{"formula": "As2BIn3N2", "sg": "Pmm2, #25", "xc": "DFT (r2SCAN)", "average DOS within approximately ±0.2 eV of the Fermi level [states/eV per atom]": 0.393}
{"formula": "Mo3Si2V3", "sg": "R32, #155", "case": "shear strain of +1.8% between the [1-100] and [0001] directions", "xc": "DFT (PBEsol)", "average DOS within approximately ±0.2 eV of the Fermi level [states/eV per atom]": 0.410, "elastic strain energy [meV atom⁻¹]": 1.936, "τ [GPa]": 2.594}